Q: What does PBEsol+DMFT give for SrMnIrAs₂ [F222] (+1.6% [001] uniaxial strain, lateral dimensions fixed)?
A: The maximum PM-phase persistent d-shell moment is 2.512 μ_B and the max. d-shell μ_inst is 2.962 μ_B.

Task: estimate the PBEsol+DMFT result for Ti4Mo3 [Cm] (+1% biaxial strain in the (010) plane).
Answer: maximum PM-phase persistent d-shell moment 0.175 μ_B, max. d-shell μ_inst 1.757 μ_B and ratio of the quasiparticle effective mass to the band mass 1.161

Q: What does PBEsol+DMFT give for PtZrVTe₆ [Cm]?
A: The maximum PM-phase persistent d-shell moment is 1.805 μ_B, the max. d-shell μ_inst is 2.430 μ_B and the ratio of the quasiparticle effective mass to the band mass is 2.828.

Q: What does PBEsol+DMFT give for Co₄Rh₅Zn [P4/mmm] (+1% [100] uniaxial strain)?
A: The maximum PM-phase persistent d-shell moment is 0.884 μ_B, the max. d-shell μ_inst is 1.704 μ_B and the ratio of the quasiparticle effective mass to the band mass is 2.015.

Task: estimate the PBEsol+DMFT result for TiWO4 [C2/m].
Answer: maximum PM-phase persistent d-shell moment 0.071 μ_B, max. d-shell μ_inst 1.203 μ_B and ratio of the quasiparticle effective mass to the band mass 1.035

Q: What does PBEsol+DMFT give for Al₅PtNi₂ [I4/mmm]?
A: The maximum PM-phase persistent d-shell moment is 0.000 μ_B, the max. d-shell μ_inst is 0.935 μ_B and the ratio of the quasiparticle effective mass to the band mass is 1.057.

Q: What does PBEsol+DMFT give for Pd2AgSn [P4/mmm]?
A: The maximum PM-phase persistent d-shell moment is 0.020 μ_B, the max. d-shell μ_inst is 0.649 μ_B and the ratio of the quasiparticle effective mass to the band mass is 1.016.

Q: What does PBEsol+DMFT give for Ti₂ZnO [Cmcm]?
A: The maximum PM-phase persistent d-shell moment is 0.272 μ_B, the max. d-shell μ_inst is 1.689 μ_B and the ratio of the quasiparticle effective mass to the band mass is 1.302.

Task: estimate the PBEsol+DMFT result for LaYCo [Immm].
Answer: maximum PM-phase persistent d-shell moment 0.116 μ_B, max. d-shell μ_inst 1.411 μ_B and ratio of the quasiparticle effective mass to the band mass 1.105

Task: estimate the PBEsol+DMFT result for NbNiAs [P6̄2m].
Answer: maximum PM-phase persistent d-shell moment 0.161 μ_B, max. d-shell μ_inst 1.739 μ_B and ratio of the quasiparticle effective mass to the band mass 1.187

Q: What does PBEsol+DMFT give for cubic quadruple perovskite CaMn₇O₁₂ (remark: not the ground state)?
A: The maximum PM-phase persistent d-shell moment is 3.952 μ_B and the max. d-shell μ_inst is 4.032 μ_B.

Task: estimate the PBEsol+DMFT result for PrNi₅ [P6/mmm] ((0001) plane strained biaxially by +2.4%).
Answer: maximum PM-phase persistent d-shell moment 0.183 μ_B, max. d-shell μ_inst 1.030 μ_B and ratio of the quasiparticle effective mass to the band mass 1.804

Task: estimate the PBEsol+DMFT result for Y3TaCo8 [R3m].
Answer: maximum PM-phase persistent d-shell moment 0.319 μ_B, max. d-shell μ_inst 1.492 μ_B and ratio of the quasiparticle effective mass to the band mass 1.504

Task: estimate the PBEsol+DMFT result for CaMo2O5 [Pmmn].
Answer: maximum PM-phase persistent d-shell moment 0.141 μ_B, max. d-shell μ_inst 1.607 μ_B and ratio of the quasiparticle effective mass to the band mass 1.110

Q: What does PBEsol+DMFT give for BaPbHfNbO₆ [P4₂/mmc]?
A: The maximum PM-phase persistent d-shell moment is 0.414 μ_B, the max. d-shell μ_inst is 1.481 μ_B and the ratio of the quasiparticle effective mass to the band mass is 1.432.

Task: estimate the PBEsol+DMFT result for AgMoP₂S₆ [P2/c].
Answer: maximum PM-phase persistent d-shell moment 0.493 μ_B, max. d-shell μ_inst 1.812 μ_B and ratio of the quasiparticle effective mass to the band mass 1.735

Q: What does PBEsol+DMFT give for Mo₂CrNiN [P4/mmm] (constrained to the Mo₂CrPtN lattice)?
A: The maximum PM-phase persistent d-shell moment is 0.948 μ_B, the max. d-shell μ_inst is 2.263 μ_B and the ratio of the quasiparticle effective mass to the band mass is 1.625.

Task: estimate the PBEsol+DMFT result for Cu₂GaMnSe₄ [I4̄2m].
Answer: maximum PM-phase persistent d-shell moment 4.238 μ_B and max. d-shell μ_inst 4.314 μ_B

Q: What does PBEsol+DMFT give for tetragonal bilayer Ruddlesden–Popper La327?
A: The maximum PM-phase persistent d-shell moment is 1.134 μ_B, the max. d-shell μ_inst is 1.567 μ_B and the ratio of the quasiparticle effective mass to the band mass is 6.853.

Task: estimate the PBEsol+DMFT result for LiSc₂RuO₆ [C2/m].
Answer: maximum PM-phase persistent d-shell moment 2.350 μ_B and max. d-shell μ_inst 2.665 μ_B

Task: estimate the PBEsol+DMFT result for ScNi₄Li [F4̄3m].
Answer: maximum PM-phase persistent d-shell moment 0.104 μ_B, max. d-shell μ_inst 1.002 μ_B and ratio of the quasiparticle effective mass to the band mass 1.465

Q: What does PBEsol+DMFT give for FeS (iron(II) sulfide) [P6̄m2] (at p = 3 GPa) (remark: not the ground state)?
A: The maximum PM-phase persistent d-shell moment is 1.585 μ_B, the max. d-shell μ_inst is 2.255 μ_B and the ratio of the quasiparticle effective mass to the band mass is 3.232.

Q: What does PBEsol+DMFT give for CoNiAl2 [Fm-3m]?
A: The maximum PM-phase persistent d-shell moment is 0.344 μ_B, the max. d-shell μ_inst is 1.338 μ_B and the ratio of the quasiparticle effective mass to the band mass is 1.518.

Q: What does PBEsol+DMFT give for titanium dioxide(B) [C2/m] (+6.75% shear, axes [001] and [010])?
A: The maximum PM-phase persistent d-shell moment is 0.028 μ_B and the max. d-shell μ_inst is 1.175 μ_B.